When the reaction Mo((CH3)3CN)2Cl2(g) + 1/2 CH3OH(g) → Mo(s) + 2 CH3C(CH3)NH(g) + C2H4(g) + 1/2 CO(g) + 2 HCl(g) is calculated with RPBE//rev-vdW-DF2 (remark: this method missed its lab check, putting depositions too far uphill), the electronic energy of reaction is 3.26 eV, the reaction free energy at 200 °C with each gas at 1 bar is -0.10 eV, the reaction free energy at 300 °C with each gas at 1 bar is -0.72 eV and the reaction free energy at 400 °C with each gas at 1 bar is -1.33 eV.